Simulation summary

Calculations on a neutral Cu-on-Co antisite (CuCo) in Nb$_{2}$Co$_{3}$Cu (space group R$\bar{3}$m) (cell size N$_{atoms}$ = 24) with PBEsol yield a density of electronic states g(E) within roughly 0.4 eV on either side of the Fermi level of 1.357 states/eV per atom.
Calculations on Hf substituting for W in WRu2 (space group C2/c) (1 in 16) with HISS yield a density of electronic states g(E) within roughly 0.4 eV on either side of the Fermi level of 0.496 states/eV per atom.